Calculated properties

3R-CuCNS, point defect I_S, 1 in 8
functional: PBEsol
remark: doubtful
computed largest gap near EF: 1.464 eV
observed: CuCNS (β, R3m): optical gap = 3.6 eV (p-type, absorption edge at 345 nm, diffuse reflectance)

CsCl-type GdCu
functional: PBEsol
ΔHf: -0.18 eV per atom